First-principles data

An O self-interstitial (O_i) in monoclinic Cd2 Cs2 O3 in #14 was studied in SCAN, where its change of the cell's net moment with one O atom added equals 0.00 μB.
An interstitial O atom (O_i) in C40 NbSi2 was studied in r2SCAN, where its change of the cell's net moment with one O atom added equals 0.00 μB.
Within r2SCAN, an interstitial O atom (O_i) in Ni2In-type Zr2Al is found to have a change of the cell's net moment with one O atom added of 0.00 μB.
Interstitial O in Zr2Sb in I4/mmm was studied in r2SCAN, where its change of the cell's net moment with one O atom added equals 0.00 μB.